rev-vdW-DF2 predicts that cyclo[C(CH(CH3)2)CH(O)CHC(CH2)CHCH]* on Ru(0001) has a shortest C–Ru bond length between adsorbate and surface of 2.14 angstrom, a shortest O–Ru bond length between adsorbate and surface of 1.97 angstrom, a maximum C-C bond length within the adsorbate of 1.54 angstrom and a d(C–O) in the adsorbate of 1.42 angstrom.